Simulation summary

the aqueous cleavage of the Si-O bond of SiH2(SiH3)-OH (a cluster model of silicon) by HF2⁻ (3 further explicit waters, etchant at 1 mol/L, associative path) was studied in ωB97M-V/C-PCM//B3LYP-D4 (remark: this method missed its lab check), where its Gibbs energy of activation at 25 °C taken as the largest increase from the reactants or any preceding minimum equals 57.9 kJ mol⁻¹ and its base-10 logarithm of the per-bond Eyring rate in s⁻¹ at 25 °C and an etchant concentration of 1 mol L⁻¹ equals 2.6.